Simulation summary

Compound; Space group; Case; Functional; Remark; Computed bandgap [eV]; measured
Al2Ta3(101) surface; P4/mbm, tetragonal; 10.8 Å thin film; r2SCAN+SOC; -; 0.00; -
Rb4SSe(11-20) surface; R-3m, rhombohedral; 8.3 Å thin film; HSE06; -; 2.23; -
rutile TiO2; P42/mnm; -; r2SCAN; -; 2.21; band gap 3.0 eV (rutile, bulk)
Br2Cs4O; I4/mmm, tetragonal; -; HSE06; -; 1.75; -
Cr2MoN4W; P-6m2, hexagonal; -; HSE06; -; 0.00; -
Sc2SbTe; P63/mmc; -; HSE12s; -; 0.00; -
AgSr2(100) surface; Pnma, orthorhombic; 8.8 Å thin film; LDA; -; 0.00; -
SrNiF4; Cmc21; -; HISS; not the ground state; 7.05; -
Hg2Mg2S3Se; Pm, monoclinic; -; GLLB-SC; -; 2.04; -
cotunnite HfO2; Pnma, orthorhombic; -; r2SCAN+rVV10; -; 3.92; HfO2 (phase not stated): band gap 6.0 eV
L12 Al3Zr; -; -; PBEsol; -; 0.00; Al3Zr (tetragonal, I4/mmm): band gap 0 eV (a metal, no gap)
K2Pt; Fm-3m, cubic; -; HISS; -; 2.15; -
Mn3NaO6(100) surface; C2/m, monoclinic; 9.4 Å thin film; SCAN+rVV10; -; 0.00; -
TaMn; Pm-3m; (110) surface, 6.4 Å film; HISS; -; 0.00; -
Co4Pt3Pd2Ni; P4/mmm; (110) surface, 7.5 Å film; PBEsol; -; 0.00; -
CaPt2ScTi(100) surface; I-4m2, tetragonal; 10.9 Å thin film; LDA; -; 0.00; -
Ni3Si4; R-3m, rhombohedral; -; PBEsol; -; 0.00; -
InSnZr(001) surface; Cmcm, orthorhombic; 10.4 Å thin film; HSEsol; -; 0.00; -
GePtSb; P21/c, monoclinic; -; LDA; -; 0.00; -
Tl2SnF2BrCl3; C2; -; HSE06; -; 3.67; -
N2SeTh2(11-20) surface; P-3m1, trigonal; 8.0 Å thin film; HISS; -; 2.79; -
Ba2Se3Sr2Te; I4/mmm, tetragonal; -; DD-r2SCANH; -; 3.19; -
Cu2HfSi2(100) surface; I4/mmm, tetragonal; 5.5 Å thin film; HLE17; -; 0.00; -
H6K2Mn; Fm-3m, cubic; -; PBEsol+DMFT; -; 2.91; -